Simulation summary

[HSE] zinc-blende InP, migration of the Ti interstitial, +2 charge state, unpaired electrons: 2: ΔEm for three-dimensional migration = 1.11 eV
[r²SCAN with HSE06 band edges] NaSn2(PO4)3 (space group R-3c), Na vacancy: N_unpaired (q = 0) = 1, N_unpaired (q = -1) = 0.00
[r²SCAN with HSE06 band edges] MgSiAsP (space group Cc), O-for-P substitution: 300 K emission peak width (FWHM) for capture of a VBM hole by the 0 charge state = 0.37 eV
[r²SCAN] Ru0.125Ta2.875N5 (space group Cmcm), statistically disordered mixed crystal: heat of formation = -1.18 eV atom⁻¹
[HSE] HfO2 (space group Pca21), Sr on Hf's site next to Ti on Hf's site: association energy for Sr_Hf²⁻ + Ti_Hf⁰ → (Sr_Hf–Ti_Hf)²⁻ (positive means attraction) = 0.30 eV, association energy for Sr_Hf²⁻ + Ti_Hf⁻ → (Sr_Hf–Ti_Hf)³⁻ (positive means attraction) = -0.16 eV, association energy for Sr_Hf²⁻ + Ti_Hf²⁻ → (Sr_Hf–Ti_Hf)⁴⁻ (positive means attraction) = -0.65 eV
[r²SCAN] NiSi (space group Pmmn), dilute B solute on Si's site (remark: with a chemical potential of -0.16 eV for the replaced atom): solution enthalpy referenced to the pure solute element = 1.12 eV
[r²SCAN+U] Sr3CaMnO6 (space group R-3c), (01-12)-oriented surface, terminated by a half-occupied layer of SrCa over O, from the bulk band edges: E_vac − E_VBM = 2.70 eV
[r²SCAN with HSE06 band edges] ordered MgSe0.2S0.8 (space group I4/mmm), Mg self-interstitial, optimal growth conditions for forming the defect (remark: further charges may be stable): formation energy (EF = Eg/2) = 1.66 eV
[r²SCAN+rVV10 with HSE06 band edges] Sn3TeSe8 (space group R-3m), Sn self-interstitial, optimal growth conditions for forming the defect (remark: further charges may be stable): energy of formation for net charge +2 with the electron chemical potential at the VBM = 0.59 eV, energy of formation for net charge +1 with the electron chemical potential at the VBM = 0.84 eV, energy of formation for net charge 0 with the electron chemical potential at the VBM = 1.14 eV
[r²SCAN with HSE06 band edges] YScO3 (space group Ibca), Pm on Y's site, site 8e at 0 0.25 0.04, in the growth that favours it most (remark: further charges may be stable): formation energy (EF = Eg/2) = 0.44 eV
[r²SCAN+U] Co2.333Ni0.667V2O8 (space group Cmce), statistically disordered mixed crystal: mixing enthalpy ΔH_mix = 0.4 meV per atom, Ω (regular solution model) = 0.010 eV per shared site, net spin magnetic moment per atom = 0.59 μB per atom, density ρ = 4.73 g/cm3, relative excess volume V^E/V_Vegard = 0.0 %
[r²SCAN with HSE06 band edges] klebelsbergite (Sb4O4(SO4)(OH)2), Sb vacancy, on the 4a site, fractional coordinates 0.1, 0.41, 0.16: triple acceptor level (2-/3-) above Ev = 1.62 eV, triple acceptor level (2-/3-) below Ec = 3.03 eV
[r²SCAN+U] elpasolite Cs2KFeF6, (100)-oriented surface, terminated by a half-occupied layer of Cs over F: specific surface energy = 0.43 J m-2
[r²SCAN] Mn4As3 (space group C2/m), (20-1)-oriented surface, terminated by Mn over MnAs: E_vac − EF = 3.75 eV
[HSE] Sr2ZnAsN (space group P21/m), (10-1) surface, ending in As over Sr, from the bulk band edges: CBM depth below vacuum = 2.11 eV
[HSE] C12H8CoN2O6 (space group C2/c), (001) surface, ending in 3 O over C, from the bulk band edges: CBM depth below vacuum = 5.31 eV
[PBE0] wurtzite AlN, C-for-N substitution next to a Zn-for-Al substitution (remark: C_N–Zn_Al(+4) can rearrange into a lower defect; C_N–Zn_Al(+4) may not be converged; C_N(+4) may not be converged): association energy for C_N⁴⁺ + Zn_Al⁰ → (C_N–Zn_Al)⁴⁺ (positive means attraction) = 3.70 eV
[r²SCAN with HSE06 band edges] BaTi2F10 (space group C2/c), Ga-for-Ti substitution: N_unpaired (q = +1) = 0.00, N_unpaired (q = 0) = 1, N_unpaired (q = -1) = 0.00
[r²SCAN with HSE06 band edges] K2TiO3 (space group Cmcm), Ba-for-K substitution (remark: further charges may be stable): donor level (+/0) above Ev = 4.19 eV, donor level (+/0) below Ec = 1.00 eV
[HSE] Sc1.8In0.2Ge2O7 (space group C2/m), random alloy: calculated energy band gap = 5.77 eV
[r²SCAN+rVV10 with HSE06 band edges] Ag2CdGeTeSe3 (space group Cm), Li-for-Cd substitution, optimal growth conditions for forming the defect: energy of formation for net charge 0 with the electron chemical potential at the VBM = 0.61 eV, energy of formation for net charge -1 with the electron chemical potential at the VBM = 0.64 eV
[HSE] Cd3SiO5 (space group P4/nmm), (101)-oriented surface, terminated by a half-occupied layer of Cd over 2 O, from the bulk band edges: E_vac − E_VBM = 6.93 eV
[HSE] β-NaFeO2-type MgSnN2, Al-for-Sn substitution (remark: further charges may be stable): acceptor level (0/-) above Ev = 0.50 eV, acceptor level (0/-) below Ec = 1.77 eV
[r²SCAN] Pt2NiGe (space group Fmmm), (010)-oriented surface, terminated by a half-occupied layer of Pt over Ni: E_vac − EF = 5.12 eV